{"formula": "MgCd15Zn16Te31S", "sg": "Cm, monoclinic", "xc": "HSEsol", "volume [Å³/atom]": 30}